First-principles data

Task: estimate the hybrid DFT (HSE06) result for RbScO2 (I-42d, no. 122) (at 3 gigapascals) (remark: doubtful: it includes the strain energy of another functional's geometry).
Answer: ΔH relative to P63/mmc 71.07 meV atom⁻¹